Computed values

scalar-relativistic CCSD(T) run on isolated system of one neutral germanium atom and one neutral bismuth atom, lowest potential curve found, separated-atom asymptote set to zero (remark: not checked against measurements; lacks spin-orbit coupling, which matters here) finished: interaction energy (1.8 Å apart) = 4.521 eV, interaction energy (2 Å apart) = 0.051 eV, interaction energy (2.2 Å apart) = -1.698 eV
scalar-relativistic CCSD(T) run on isolated system of one neutral antimony atom and one neutral lead atom, lowest potential curve found, separated-atom asymptote set to zero (remark: not checked against measurements; lacks spin-orbit coupling, which matters here) finished: interaction energy (2 Å apart) = 3.109 eV, interaction energy (2.2 Å apart) = -0.185 eV, interaction energy (2.4 Å apart) = -1.534 eV
scalar-relativistic CCSD(T) run on an isolated pair of neutral He and Be atoms, lowest electronic state found, relative to the separate atoms (remark: not checked against measurements) finished: interaction energy (2 Å apart) = 0.543 eV, interaction energy (2.2 Å apart) = 0.340 eV, interaction energy (2.4 Å apart) = 0.206 eV, interaction energy (2.6 Å apart) = 0.120 eV, interaction energy (2.8 Å apart) = 0.068 eV, interaction energy (3 Å apart) = 0.037 eV
scalar-relativistic LDA run on isolated system of one neutral nitrogen atom and one neutral chlorine atom, lowest potential curve found, separated-atom asymptote set to zero (remark: not checked against measurements) finished: interaction energy (0.35 Å apart) = 814.5 eV, interaction energy (0.4 Å apart) = 580.3 eV, interaction energy (0.45 Å apart) = 428.0 eV, interaction energy (0.5 Å apart) = 325.8 eV, interaction energy (0.6 Å apart) = 201.7 eV, interaction energy (0.7 Å apart) = 119.4 eV
scalar-relativistic Hartree-Fock run on isolated system of one neutral potassium atom and one neutral cadmium atom, lowest potential curve found, separated-atom asymptote set to zero (remark: not checked against measurements) finished: interaction energy (3.25 Å apart) = 0.320 eV, interaction energy (3.5 Å apart) = 0.178 eV
scalar-relativistic LDA run on isolated system of one neutral strontium atom and one neutral xenon atom, lowest potential curve found, separated-atom asymptote set to zero (remark: not checked against measurements) finished: interaction energy (3.75 Å apart) = -0.009 eV, interaction energy (4 Å apart) = -0.040 eV, interaction energy (4.4 Å apart) = -0.055 eV
scalar-relativistic MP2 run on isolated system of one neutral nitrogen atom and one neutral sodium atom, lowest potential curve found, separated-atom asymptote set to zero (remark: not checked against measurements) finished: interaction energy (1.3 Å apart) = 6.951 eV, interaction energy (1.4 Å apart) = 4.857 eV, interaction energy (1.5 Å apart) = 2.774 eV, interaction energy (1.6 Å apart) = 1.408 eV, interaction energy (1.8 Å apart) = 0.026 eV
scalar-relativistic Hartree-Fock run on isolated system of one neutral krypton atom and one neutral barium atom, lowest potential curve found, separated-atom asymptote set to zero (remark: not checked against measurements) finished: interaction energy (0.8 Å apart) = 613.0 eV, interaction energy (0.9 Å apart) = 396.9 eV, interaction energy (1 Å apart) = 270.4 eV, interaction energy (1.1 Å apart) = 190.0 eV, interaction energy (1.2 Å apart) = 135.8 eV, interaction energy (1.3 Å apart) = 97.92 eV
scalar-relativistic ωB97M-V run on an isolated pair of neutral O and Tl atoms, lowest electronic state found, relative to the separate atoms (remark: not checked against measurements; lacks spin-orbit coupling, which matters here) finished: interaction energy (0.8 Å apart) = 195.9 eV, interaction energy (0.9 Å apart) = 120.0 eV, interaction energy (1 Å apart) = 74.15 eV, interaction energy (1.1 Å apart) = 44.93 eV, interaction energy (1.2 Å apart) = 26.21 eV, interaction energy (1.3 Å apart) = 14.35 eV
scalar-relativistic ωB97M-V run on isolated system of one neutral tin atom and one neutral tellurium atom, lowest potential curve found, separated-atom asymptote set to zero (remark: not checked against measurements) finished: interaction energy (0.35 Å apart) = 9507.7 eV, interaction energy (0.4 Å apart) = 6645.1 eV, interaction energy (0.45 Å apart) = 4828.6 eV, interaction energy (0.5 Å apart) = 3583.6 eV, interaction energy (0.6 Å apart) = 2032.3 eV, interaction energy (0.7 Å apart) = 1191.4 eV
scalar-relativistic MP2 run on isolated system of one neutral helium atom and one neutral niobium atom, lowest potential curve found, separated-atom asymptote set to zero (remark: not checked against measurements) finished: interaction energy (0.7 Å apart) = 74.09 eV, interaction energy (0.8 Å apart) = 46.86 eV, interaction energy (0.9 Å apart) = 30.46 eV, interaction energy (1 Å apart) = 19.88 eV, interaction energy (1.1 Å apart) = 12.77 eV, interaction energy (1.2 Å apart) = 8.036 eV
scalar-relativistic Hartree-Fock run on isolated system of one neutral calcium atom and one neutral copper atom, lowest potential curve found, separated-atom asymptote set to zero (remark: not checked against measurements) finished: interaction energy (1.1 Å apart) = 50.18 eV, interaction energy (1.2 Å apart) = 33.34 eV, interaction energy (1.3 Å apart) = 22.45 eV, interaction energy (1.4 Å apart) = 15.49 eV, interaction energy (1.5 Å apart) = 10.98 eV, interaction energy (1.6 Å apart) = 7.952 eV
scalar-relativistic MP2 run on isolated system of one neutral gallium atom and one neutral bismuth atom, lowest potential curve found, separated-atom asymptote set to zero (remark: not checked against measurements) finished: interaction energy (0.8 Å apart) = 570.9 eV, interaction energy (0.9 Å apart) = 349.1 eV, interaction energy (1 Å apart) = 214.6 eV
scalar-relativistic PBE0 run on isolated neutral K–K diatomic system, lowest potential curve found, separated-atom asymptote set to zero (remark: not checked against measurements) finished: interaction energy (0.2 Å apart) = 7123.0 eV, interaction energy (0.25 Å apart) = 4581.8 eV, interaction energy (0.3 Å apart) = 3085.2 eV, interaction energy (0.35 Å apart) = 2118.9 eV, interaction energy (0.4 Å apart) = 1509.0 eV, interaction energy (0.45 Å apart) = 1112.1 eV
scalar-relativistic PBE0 run on isolated system of one neutral tellurium atom and one neutral barium atom, lowest potential curve found, separated-atom asymptote set to zero (remark: not checked against measurements) finished: interaction energy (0.8 Å apart) = 797.8 eV, interaction energy (0.9 Å apart) = 513.6 eV, interaction energy (1 Å apart) = 336.5 eV, interaction energy (1.1 Å apart) = 227.3 eV, interaction energy (1.2 Å apart) = 157.6 eV, interaction energy (1.3 Å apart) = 111.0 eV
scalar-relativistic PBE0 run on isolated system of one neutral phosphorus atom and one neutral platinum atom, lowest potential curve found, separated-atom asymptote set to zero (remark: not checked against measurements; lacks spin-orbit coupling, which matters here) finished: interaction energy (1 Å apart) = 123.6 eV, interaction energy (1.1 Å apart) = 75.38 eV, interaction energy (1.2 Å apart) = 45.34 eV, interaction energy (1.3 Å apart) = 26.32 eV, interaction energy (1.4 Å apart) = 14.27 eV, interaction energy (1.5 Å apart) = 6.622 eV